Calculated properties

TaW6 in No. 69, ε_biax = +2% in the (010) plane | PBE | a: 3.259 Å | unit cell dimension b: 4.453 Å | lattice parameter c: 32.27 Å | mass density: 18.21 g/cc | mean nearest-neighbour distance: 2.759 Å | smallest first-neighbour distance of tantalum: 2.759 Å